Calculated properties

Zr5C4(10-11) surface (space group R-3m, No. 166), 5.7 Å thin film by GGA-PBEsol => surface energy 3.27 J m-2
Ba3RuN3(0001) surface (space group P6_3/m, No. 176), 8.2 Å thin film by PET-OMat-S (machine-learned potential) => surface energy 0.34 J m-2
WN2(11-20) surface (space group P6_422, No. 181), 12.6 Å thin film by HISS+SOC (remark: doubtful: it includes the strain energy of another functional's geometry) => surface energy 3.02 J m-2
Ag2AuIn(11-20) surface (space group P3m1, No. 156), 4.5 Å thin film by GGA-PBEsol => surface energy 0.88 J m-2
Sc2S2Se(1 0 0) surface (space group Immm, No. 71), 7.4 Å thin film by r2SCAN+SOC (remark: doubtful: it includes the strain energy of another functional's geometry) => surface energy 0.97 J m-2
BaIn2Ga(0 1 0) surface (space group Amm2, No. 38), 12.6 Å thin film by GGA-PBEsol => surface energy 0.51 J m-2
CsYbI3(0 0 1) surface (space group Pnma, No. 62), 12.5 Å thin film by PET-OMat-S+D3(BJ) (machine-learned potential) => surface energy 0.31 J m-2
V5Cr4(1 0 0) surface (space group I4/mmm, No. 139), 8.7 Å thin film by GGA-PBEsol => surface energy 3.77 J m-2
LaRhP(11-20) surface (space group P6_3/mmc, No. 194), 6.1 Å thin film by GGA-PBEsol => surface energy 1.51 J m-2
MgIn8 (space group I4/mmm), (001) surface, 7.3 Å film by WC (remark: doubtful: it includes the strain energy of another functional's geometry) => surface energy 0.43 J m-2
Na2MgSnSe4 (space group I-4), (100) surface, 10.3 Å film by r²SCAN => surface energy 0.40 J m-2
AgCuNiSn(0 1 0) surface (space group P2_1/m, No. 11), 6.5 Å thin film by GGA-PBEsol => surface energy 1.14 J m-2
La5P4S(0 0 1) surface (space group I4/mmm, No. 139), 14.9 Å thin film by HSE (remark: doubtful: it includes the strain energy of another functional's geometry) => surface energy 0.69 J m-2
Y3Au2Zn(1 1 0) surface (space group P4/mmm, No. 123), 10.1 Å thin film by r2SCAN+SOC => surface energy 1.08 J m-2
ordered PbSe0.5Te0.5(1 0 0) surface (space group I4_1/amd, No. 141), 15.7 Å thin film by SCAN (remark: doubtful: it includes the strain energy of another functional's geometry) => surface energy 0.17 J m-2
Sc4Zn3Al(11-20) surface (space group R-3m, No. 166), 9.4 Å thin film by GGA-PBEsol => surface energy 1.49 J m-2